## monoclinic BaLa₃Ru (C2/m)
r2SCAN results
reflectivity at 450 nm: 52 %
reflectivity at 550 nm: 52 %
reflectivity at 633 nm: 54 %
reflectivity at 650 nm: 54 %

## orthorhombic Ti₃PdN (Cmcm)
r2SCAN results
reflectivity at 450 nm: 48 %
reflectivity at 550 nm: 55 %
reflectivity at 633 nm: 58 %
reflectivity at 650 nm: 58 %

## orthorhombic Sr₂Ir₅Ga₄ (Fmmm)
r2SCAN results
reflectivity at 450 nm: 46 %
reflectivity at 550 nm: 50 %
reflectivity at 633 nm: 57 %
reflectivity at 650 nm: 59 %

## tetragonal Ho₂MgGe₂ (P4/mbm)
r2SCAN results
reflectivity at 450 nm: 48 %
reflectivity at 550 nm: 49 %
reflectivity at 633 nm: 47 %
reflectivity at 650 nm: 46 %

## tetragonal TiCoPdSn (I4̄m2)
r2SCAN results
reflectivity at 450 nm: 51 %
reflectivity at 550 nm: 49 %
reflectivity at 633 nm: 49 %
reflectivity at 650 nm: 49 %

## monoclinic Ca₈IrPd₂ (C2/m)
r2SCAN results
reflectivity at 450 nm: 44 %
reflectivity at 550 nm: 51 %
reflectivity at 633 nm: 57 %
reflectivity at 650 nm: 59 %

## trigonal LiMnTeO₆ (P312)
r2SCAN results
reflectivity at 450 nm: 20 %
reflectivity at 550 nm: 14 %
reflectivity at 633 nm: 11 %
reflectivity at 650 nm: 11 %

## monoclinic Ca₂NiC₂ (C2/c)
r2SCAN results
reflectivity at 450 nm: 35 %
reflectivity at 550 nm: 33 %
reflectivity at 633 nm: 26 %
reflectivity at 650 nm: 25 %

## MgRh2Zn2Ga2 (R-3m)
r2SCAN results
reflectivity at 450 nm: 46 %
reflectivity at 550 nm: 48 %
reflectivity at 633 nm: 49 %
reflectivity at 650 nm: 50 %

## tetragonal TaNiRhCu (I4̄m2)
r2SCAN results
reflectivity at 450 nm: 55 %
reflectivity at 550 nm: 56 %
reflectivity at 633 nm: 53 %
reflectivity at 650 nm: 52 %

## tetragonal Sc₂CrGaC (P4/mmm)
r2SCAN results
reflectivity at 450 nm: 49 %
reflectivity at 550 nm: 46 %
reflectivity at 633 nm: 44 %
reflectivity at 650 nm: 43 %

## tetragonal Ba₄MgAg (P4/mmm)
r2SCAN results
reflectivity at 450 nm: 42 %
reflectivity at 550 nm: 44 %
reflectivity at 633 nm: 48 %
reflectivity at 650 nm: 50 %

## monoclinic ordered IrGe₀.₅Si₀.₅ (P2₁/c)
r2SCAN results
reflectivity at 450 nm: 43 %
reflectivity at 550 nm: 40 %
reflectivity at 633 nm: 37 %
reflectivity at 650 nm: 37 %

## orthorhombic SrAu₂Ga (Pnma)
r2SCAN results
reflectivity at 450 nm: 56 %
reflectivity at 550 nm: 55 %
reflectivity at 633 nm: 57 %
reflectivity at 650 nm: 58 %

## monoclinic Mg₄Cu₂In₃ (C2/m)
r2SCAN results
reflectivity at 450 nm: 76 %
reflectivity at 550 nm: 73 %
reflectivity at 633 nm: 71 %
reflectivity at 650 nm: 71 %

## hexagonal ThIr₅ (P6/mmm)
r2SCAN results
reflectivity at 450 nm: 57 %
reflectivity at 550 nm: 64 %
reflectivity at 633 nm: 70 %
reflectivity at 650 nm: 70 %

## Sr4La2Bi3O2 (I4/mmm)
r2SCAN+rVV10 results
reflectivity at 450 nm: 35 %
reflectivity at 550 nm: 36 %
reflectivity at 633 nm: 31 %
reflectivity at 650 nm: 31 %

## hexagonal Y₂WIr₃ (P6₃/mmc)
r2SCAN results
reflectivity at 450 nm: 51 %
reflectivity at 550 nm: 53 %
reflectivity at 633 nm: 54 %
reflectivity at 650 nm: 54 %

## cubic ScRuIrGa (F4̄3m)
r2SCAN results
reflectivity at 450 nm: 34 %
reflectivity at 550 nm: 50 %
reflectivity at 633 nm: 48 %
reflectivity at 650 nm: 46 %

## tetragonal Zr₄RhIr (I422)
r2SCAN results
reflectivity at 450 nm: 50 %
reflectivity at 550 nm: 58 %
reflectivity at 633 nm: 55 %
reflectivity at 650 nm: 54 %

## hexagonal Cs₃AgPo (P6₃/m)
r2SCAN+rVV10 results
reflectivity at 450 nm: 20 %
reflectivity at 550 nm: 17 %
reflectivity at 633 nm: 14 %
reflectivity at 650 nm: 14 %

## YRhZnSi2 (I-4m2)
r2SCAN results
reflectivity at 450 nm: 43 %
reflectivity at 550 nm: 48 %
reflectivity at 633 nm: 47 %
reflectivity at 650 nm: 46 %

## orthorhombic YMnRu (Imma)
r2SCAN results
reflectivity at 450 nm: 54 %
reflectivity at 550 nm: 55 %
reflectivity at 633 nm: 59 %
reflectivity at 650 nm: 59 %

## orthorhombic LaYPdPt (Amm2)
r2SCAN results
reflectivity at 450 nm: 44 %
reflectivity at 550 nm: 46 %
reflectivity at 633 nm: 46 %
reflectivity at 650 nm: 45 %

## hexagonal LaCu₂Si (P6₃/mmc)
r2SCAN results
reflectivity at 450 nm: 44 %
reflectivity at 550 nm: 52 %
reflectivity at 633 nm: 48 %
reflectivity at 650 nm: 49 %

## cubic MnPdCuGa (F4̄3m)
r2SCAN results
reflectivity at 450 nm: 30 %
reflectivity at 550 nm: 49 %
reflectivity at 633 nm: 67 %
reflectivity at 650 nm: 69 %

## Ni12Sn3Bi (P4/mmm)
r2SCAN results
reflectivity at 450 nm: 47 %
reflectivity at 550 nm: 63 %
reflectivity at 633 nm: 69 %
reflectivity at 650 nm: 70 %

## tetragonal CuAg₂Au (P4/nmm)
r2SCAN results
reflectivity at 450 nm: 55 %
reflectivity at 550 nm: 74 %
reflectivity at 633 nm: 90 %
reflectivity at 650 nm: 92 %

## 1T-CoSe₂
r2SCAN+rVV10 results
reflectivity at 450 nm: 50 %
reflectivity at 550 nm: 47 %
reflectivity at 633 nm: 50 %
reflectivity at 650 nm: 49 %

## rhombohedral Sr₂MgPtO₆ (R3̄)
r2SCAN results
reflectivity at 450 nm: 7 %
reflectivity at 550 nm: 6 %
reflectivity at 633 nm: 9 %
reflectivity at 650 nm: 11 %

## Hf2Sn (Pnma)
r2SCAN results
reflectivity at 450 nm: 50 %
reflectivity at 550 nm: 52 %
reflectivity at 633 nm: 53 %
reflectivity at 650 nm: 53 %

## Ba2Se (P-3m1)
r2SCAN+rVV10 results
reflectivity at 450 nm: 15 %
reflectivity at 550 nm: 11 %
reflectivity at 633 nm: 11 %
reflectivity at 650 nm: 10 %